crystal  space group  method  result
Rb3TeO3F3  R3  r2SCAN shifted to the HSE06 gap  index of refraction at 589 nm for light polarized perpendicular to the c-axis 1.59; n (E ∥ c, λ = 589 nm) 1.57
ordered K0.75Na0.25Te  Immm  r2SCAN+rVV10 shifted to the HSE06 gap  refractive index along the a axis at 589 nm 1.93; refractive index along the b axis at 589 nm 3.05; n (E ∥ c, λ = 589 nm) 1.98
NaTlAg2Cl6  R3  r2SCAN+rVV10 shifted to the HSE06 gap  index of refraction at 589 nm for light polarized perpendicular to the c-axis 2.13; n (E ∥ c, λ = 589 nm) 2.08
K3Ag2CeBr9  P-3m1  r2SCAN+rVV10 shifted to the HSE06 gap  index of refraction at 589 nm for light polarized perpendicular to the c-axis 1.53; n (E ∥ c, λ = 589 nm) 1.57